Calculated properties

## theta-Al2O3 [C2/m], Si-H pair (Si_Al–H_i), charge +1, spin 1/2, on the Al site with 4 O at a mean 1.77 Å, about C1 symmetry, nucleus: Si with 4 O at 1.66 to 1.70 Å, part of the defect, 1.92 Å from the atom with the most spin
DD-PBE0 on HSE06 geometries results
remark: this charge is never the stable one; the isotropic part lacks core polarization
isotropic ²⁹Si hyperfine coupling a: -19.8 MHz
axial ²⁹Si hyperfine coupling b (A∥ = a + 2b): -10.3 MHz

## wurtzite AlN, Si-Ti pair (SiAl–TiAl), charge 0, spin 1, about C1 symmetry, nucleus: Si with 4 N at 1.72 to 1.79 Å, part of the defect, 3.17 Å from the atom with the most spin
DD-PBE0 on HSE06 geometries results
remark: the isotropic part lacks core polarization
isotropic ²⁹Si hyperfine coupling a: -18.2 MHz
axial ²⁹Si hyperfine coupling b (A∥ = a + 2b): -0.66 MHz

## 4H-SiC [P63mc], Si on C's site next to Si on C's site, 4H polytype, charge +1, spin 1/2, on the hexagonal site of C and the hexagonal site of C, about Cs symmetry, nucleus: Si with 4 Si at 2.17 to 2.22 Å, part of the defect and with the most spin, mean of 2 alike
r2SCAN on HSE06 geometries results
remark: the isotropic part lacks core polarization
isotropic ²⁹Si hyperfine coupling a: -42.5 MHz
axial ²⁹Si hyperfine coupling b (A∥ = a + 2b): -26.9 MHz

## diamond cubic Si, W substitutional (WSi), charge -1, spin 1/2, about D2d symmetry, nucleus: Si with 4 Si at 2.35 to 2.36 Å, 7.71 Å from the atom with the most spin, mean of 4 alike
HSE results
remark: the isotropic part lacks core polarization
isotropic ²⁹Si hyperfine coupling a: -2.44 MHz
axial ²⁹Si hyperfine coupling b (A∥ = a + 2b): -0.15 MHz

## α-quartz SiO2, Cd on the Si site (CdSi), charge +2, spin 2, about C2 symmetry, nucleus: Si with 4 O at 1.60 to 1.63 Å, 3.44 Å from the atom with the most spin, mean of 2 alike
DD-PBE0 on HSE06 geometries results
remark: a lower, rearranged state exists; the ground state is unsure; the isotropic part lacks core polarization
isotropic ²⁹Si hyperfine coupling a: 0.74 MHz
axial ²⁹Si hyperfine coupling b (A∥ = a + 2b): -0.14 MHz

## HfSiO4 [I41/amd], P on Si's site next to Ti on Hf's site, charge -3, spin 1, about C1 symmetry, nucleus: Si with 4 O at 1.60 to 1.63 Å, 3.49 Å from the atom with the most spin
HSE results
remark: the isotropic part lacks core polarization
isotropic ²⁹Si hyperfine coupling a: -4.60 MHz
axial ²⁹Si hyperfine coupling b (A∥ = a + 2b): -0.40 MHz

## β-Si3N4, Os on the Si site (OsSi), charge -1, spin 1/2, about Cs symmetry, nucleus: Si with 4 N at 1.67 to 1.78 Å, 2.71 Å from the atom with the most spin
HSE results
remark: the isotropic part lacks core polarization
isotropic ²⁹Si hyperfine coupling a: -3.07 MHz
axial ²⁹Si hyperfine coupling b (A∥ = a + 2b): -1.45 MHz

## ZrSiO4 [I41/amd], Al on Si's site next to interstitial H, charge -1, spin 1/2, about C1 symmetry, nucleus: Si with 4 O at 1.62 to 1.63 Å, 2.98 Å from the atom with the most spin
r2SCAN on HSE06 geometries results
remark: this charge is never the stable one; the isotropic part lacks core polarization
isotropic ²⁹Si hyperfine coupling a: -1.25 MHz
axial ²⁹Si hyperfine coupling b (A∥ = a + 2b): -0.37 MHz